DFT results

Within r2SCAN+rVV10, H2O adsorbed on a full inhibitor layer of octylphosphonic acid (bound by OctPO3H2 + NH2* → PC8H18O3* + NH3; 4.3 per nm²) on amorphous Si3N4 film surface with NH2 and NH site densities of 4.3 and 4.3 nm⁻², respectively (lateral cell area: 1.16 nm²) (remark: one patch of a glass that a learned potential made; the slab has a lower form) is found to have a shortest distance from the molecule's H to the surface's O of 1.61 Å, a shortest distance from the molecule's O to the surface's H of 1.79 Å and a net Bader charge of the adsorbed molecule of -0.01 e.